First-principles data

Q: What does LAK + Landauer transport give for the fcc Ir(111) / Si-terminated fluorite NiSi2(111) junction (stacking from bottom to top, 13:7 coincidence cell, strain ≤ 1.4%, close-packed rows rotated by 5° from one crystal to the next) (remark: the same calculation in r2SCAN missed its lab check on sharp joins of pure metals; an idealized interface)?
A: The specific resistance is 2.74 fΩ m², the mean reflection coefficient for electrons arriving from the bottom Ir layer is 85.8 %, the mean reflection probability, electrons incident from upper NiSi2 is 55.9 % and the Landauer conductance per unit cross-sectional area is 0.2581 ×10¹⁵ S/m².

Q: What does DFT-PBEsol give for the C49 ZrSi2(001) / 2.4 O atoms per nm² / C49 ZrSi2(001) junction (listed from the bottom up, close-packed rows parallel) (remark: the same calculation in r2SCAN missed its lab check; an idealized interface)?
A: The work of separation at the weakest cut is 2.59 J m-2.

Task: estimate the PBEsol ΔSCF on r²SCAN+rVV10 geometries result for an F atom (in F4W; bonded to W, and to Mo of the surface; one of 3 alike) of the adsorbed product of the step WF5* → WF4* + F* (earlier: WF6 dissociates at its bond to F) on bare Mo(110) (coverage 0.89 per nm²) (remark: its lab check passed, but had no case like this; the product may have lower forms).
Answer: binding energy E_b of the fluorine 1s level with respect to the Fermi energy after calibration to one experimental line 684.91 eV

Task: estimate the r²SCAN-D4/SMD//B3LYP-D4 with no outer waters result for the ligand substitution [Zn(H2O)6]²⁺ + C2H3N4⁻ ⇄ [Zn(C2H3N4)(H2O)5]⁺ + H2O in aqueous medium (ligand, in any protonation state: 3-amino-1,2,4-triazole) (remark: the same calculation in ωB97M-V/SMD missed its lab check; the method's mean absolute error on like measurements is 8.8 log units).
Answer: common logarithm of the equilibrium binding constant at 25 °C 9.3

Task: estimate the r²SCAN+rVV10 result for a slab model of the antipolar orthorhombic Pbca HfO2 (010) surface (free-standing, 6 cation layers) (10.0 × 5.2 × 5.0 Å cell setting, +1.5% equibiaxial strain, adsorbate-free) (remark: not checked against measurements).
Answer: effective coordination number in cation layer 1 from the surface, averaged over both faces 5.0, effective coordination number in cation layer 2 from the surface, averaged over both faces 6.5 and effective coordination number in cation layer 3 from the surface, averaged over both faces 6.7

Q: What does DFT-r2SCAN give for a missing oxygen atom paired with a missing oxygen atom (V_O–V_O) in α-quartz silica (in the q = 0 charge state) (remark: such values missed their lab check)?
A: The initial-state O 1s core-level binding energy shift relative to the pristine crystal for an atom 3.3 Å from the defect center is 0.01 eV, the initial-state O 1s core-level binding energy shift relative to the pristine crystal for an atom 3.4 Å from the defect center is 0.02 eV, the O 1s ΔBE (initial state, defective minus perfect crystal, 2-atom average at 3.5 Å from the defect center) is -0.03 eV, the initial-state O 1s core-level binding energy shift relative to the pristine crystal for an atom 3.7 Å from the defect center is 0.07 eV, the initial-state O 1s core-level binding energy shift relative to the pristine crystal for an atom 4.3 Å from the defect center is -0.06 eV and the initial-state O 1s core-level binding energy shift relative to the pristine crystal for an atom 5.2 Å from the defect center is -0.10 eV.

Q: What does ωB97M-V/C-PCM//B3LYP-D4 give for the aqueous oxidation of the Si-H bond of Si(NH2)3-H (a cluster model of hydrogen-rich nitride or polysilazane) by peracetic acid (stepwise oxidation mechanism, 3 additional explicit waters, etchant concentration 1 mol/L) (remark: this method missed its lab check)?
A: The Gibbs free energy of the reactant complex relative to the separated reactants at 25 °C is 25.9 kJ/mol, the relative Gibbs energy of the intermediate adduct (25 °C, separated reactants taken as zero) is -6.5 kJ/mol, the Gibbs free energy of TS2 (H–O bond formation, Si–H and O–O bond cleavage) relative to the separated reactants at 25 °C is 49.9 kJ/mol and the free energy of the product complex with respect to the isolated reactants at 25 °C is -503.7 kJ/mol.

Task: estimate the r²SCAN ΔSCF result for an O atom (neighbours Zn at 2.06 Å (which has 4 O), In at 2.09 Å (4 O), In at 2.12 Å (5 O); 2.04 Å from the defect) at an O vacancy (charge +2; the missing O was bonded to 4 In; nearest metals In at 1.8 Å, In at 2.2 Å, In at 2.2 Å, In at 2.8 Å and In at 3.6 Å) in amorphous In-Ga-Zn-O (In:Ga:Zn = 5:1:6) (remark: not checked against measurements; a learned potential made the glass; includes a lasting rearrangement of the glass; without the cell's charged background, about 0.2 eV higher per unit of positive charge).
Answer: ΔE_B(O 1s) with respect to the pristine-film O average 0.20 eV

Q: What does r²SCAN+rVV10//rev-vdW-DF2 give for the reaction 3 Ir(CH2CHCH2)(CO)3(g) + 5/3 Si3H8(g) → Ir3Si5(s) + 3 CH3CHCH2(g) + 9 CO(g) + 31/6 H2(g) (remark: this method missed its lab check, putting depositions too far uphill)?
A: The E_elec(products) − E_elec(reactants) is -2.01 eV, the reaction free energy at 200 °C with each gas at 1 bar is -9.90 eV, the reaction free energy at 300 °C with each gas at 1 bar is -11.43 eV and the reaction free energy at 400 °C with each gas at 1 bar is -12.94 eV.

Q: What does DFT-HSE06 give for an O vacancy in amorphous In-Ga-Zn oxide (In:Ga:Zn = 3:2:1) (mean over sites) (remark: a learned potential made the glass; not checked against measurements)?
A: The E_m,min for one vacancy hop, q = +2 is 0.63 eV.

Q: What does scalar-relativistic LDA give for an isolated neutral H–Ag atom pair (collision: head-on, energy: CM frame, electronic state: lowest found) (remark: not checked against measurements)?
A: The r_min at 1000 eV is 0.1943 Å and the r_min at 3000 eV is 0.1044 Å.

Task: estimate the r²SCAN + harmonic transition-state theory on rescaled RPBE geometries and vibrations result for interstitial nitrogen diffusion in Fe (iron) (Im-3m) (ferromagnetic state, N2 pressure of 1 bar, extrapolated from the dilute limit, ignoring compound formation) (remark: the same calculation in RPBE missed its lab check on diffusivities; this functional tends to overestimate metals' moments).
Answer: log10 permeability in atoms/(m·s) at 800 °C 15.1

Q: What does B2GP-PLYP-D3(BJ)//ωB97X-D3(BJ) give for the gas-phase EI fragmentation pathway SnH2Cl2 + e⁻ → SnHCl2 + H⁺ + 2e⁻ (remark: not checked against measurements)?
A: The thermochemical threshold E_th(0 K) is 16.52 eV.

Q: What does CCSD(T)//ωB97X-D3(BJ) give for the dissociation of gaseous SiBr into Si and Br atoms (remark: not checked against measurements)?
A: The energy required to break the bond at T = 0 K is 3.67 eV.

Task: estimate the HSE06 on r²SCAN geometries result for an O atom (bonded to 1 Ga and 2 Zn; 3.59 Å from the defect) at interstitial H (charge +1; as a hydroxyl; nearest metals Zn at 2.4 Å, In at 2.5 Å, Zn at 2.8 Å, Zn at 2.9 Å and Ga at 3.2 Å) in reduced-density amorphous InGaZnO4 (ρ = 4.75 g cm⁻³) (remark: such values missed their lab check; a learned potential made the glass; includes a lasting rearrangement of the glass).
Answer: ¹⁷O NMR quadrupolar coupling parameter C_Q 5.40 MHz

Q: What does DFT-r2SCAN give for an interstitial hydrogen atom (H_i) in ZrC (zirconium carbide) (Fm-3m) (most favorable position, H 1-fold coordinated by C)?
A: The lowest of the three local vibrational mode energies of H (host atoms fixed) is 155 meV, the intermediate ħω of the three localized H modes in a rigid host lattice is 155 meV and the highest vibrational mode energy ħω of H (host atoms fixed) is 293 meV.

Task: estimate the ωB97M-V without VV10//ωB97X-D3(BJ) result for gaseous TeBr3 (name: tellurium tribromide) (remark: not checked against measurements).
Answer: rotationally averaged electronic polarisability in the static limit 18.0 Å^3

Task: estimate the DFT-r2SCAN result for the copper vacancy defect (V_Cu) at a (111) stacking fault of extrinsic character in Cu (copper) (Fm-3m).
Answer: relaxation volume far from the fault -3.8 Å^3

Q: What does RPBE//r²SCAN+rVV10 give for a neutral O atom on C's site in (000-1) face of 4H-SiC terminated by hydrogen (A_cell = 0.98 nm²) (remark: r2SCAN+rVV10 missed its lab check; a state is metallic, and so sensitive to the k-mesh; includes a rearrangement of the surface)?
A: The segregation energy from the fifth atomic layer to the top atomic layer, with that site's H gone to the gas as ½ H2 (negative if favourable) is -1.58 eV.

Q: What does r²SCAN+rVV10 give for PH3 on clean β-Ga2O3(010) (molecular adsorption, coverage 0.73 nm⁻²) (remark: not checked against measurements; the surface is metastable, as it has a lower form)?
A: The adsorbate binding energy E_b (more negative = stronger binding) is -1.25 eV.

Q: What does r²SCAN+rVV10 give for one N2 molecule in hydrogenated amorphous silicon carbonitride (a-SiCN:H, 39 at.% H, Si36N22C28H54 cell) (passing through a ring of 12 Si, 5 C and 7 N at one cell's bottleneck, centered 1.42 Å from the nearest atom of the glass before gas insertion, closest approach N to H 2.06 Å) (remark: the glass is a bond-switching model)?
A: The jump distance is 7.5 Å, the largest net host-atom displacement for the hop across the barrier is 0.2 Å, the energy barrier for that single jump from its higher-energy side at coarser settings is 1.57 eV and the single-jump E_a from the more stable side (coarser settings) is 1.75 eV.

Task: estimate the LAK result for Li4Ba3Sb4 (Immm) (crystal structure from r²SCAN, cell edges a, b, c in order of increasing length) (remark: without dispersion, so weakly bound layers or chains may lie too far apart; its Fermi surface is small, so slight doping could change this greatly; it has a gap, or nearly one, in some functional, so may be no metal).
Answer: G/A (ballistic) across (001) 0.00143 ×10¹⁵ S/m², G/A (ballistic) across (100) 0.00643 ×10¹⁵ S/m², G/A (ballistic) across (010) 0.0103 ×10¹⁵ S/m², G/A (ballistic) across (110) 0.00789 ×10¹⁵ S/m², G/A (ballistic) across (101) 0.00618 ×10¹⁵ S/m² and G/A (ballistic) across (011) 0.00933 ×10¹⁵ S/m²

Q: What does HSE06-D3(BJ) on r²SCAN+rVV10 geometries give for a parallel-stacked SnSe2 (top)/GaSe (bottom) bilayer in the AbbA CaB configuration (sites labeled bottom to top, uppercase for anions and lowercase for cations, strained to the same lattice parameter) (remark: not checked against measurements; sensitive to the layer spacing, which this method didn't relax)?
A: The energy difference from the AbbA BcA-stacked bilayer is 4.81 meV per unit cell.

Task: estimate the r²SCAN ΔSCF on r²SCAN+rVV10 geometries result for a C atom (bonded to 3 H and C; one of 2 alike) of intact adsorbed HNEt2 on bare (010) surface of NiSi (space group Pnma, b < a and b < c) (coverage 0.89 × 10¹⁴ cm⁻²) (remark: its lab check passed, but had no case like this; the thin slab distorts; the surface is metastable, as it has a lower form; the hole is probably overscreened in this small cell).
Answer: binding energy E_b of the carbon 1s level with respect to the Fermi energy after calibration to one experimental line 285.45 eV